Computed values

According to MACE-MPA-0 (machine-learned potential), PdAu2InBi intermetallic in P3m1 has a volume of 25 Å³ per atom.